Simulation summary

r2SCAN+rVV10 gives a neutral chlorine monovacancy in C<sub>6</sub>H<sub>8</sub>CdCl<sub>2</sub>N<sub>2</sub> (space group P2<sub>1</sub>/m) (2e (0.11, 0.25, 0.85), Cl-rich environment) a formation energy of 3.86 eV.
r²SCAN gives a neutral aluminum monovacancy in cordierite (Mg<sub>2</sub>Al<sub>4</sub>Si<sub>5</sub>O<sub>18</sub>) (Wyckoff position 8k (0.25, 0.25, 0.25), Al-rich limit) a formation energy of 13.32 eV.
r2SCAN+rVV10 predicts that a neutral Te vacancy in Ti3Te4 (space group C2/m) (site 4i at 0.36 0 0.03, Te-rich) has a formation energy of 3.49 eV.
r²SCAN gives a neutral silicon monovacancy in scandium iron silicide ScFeSi (space group Pnma) (Si-rich conditions) a formation energy of 3.00 eV.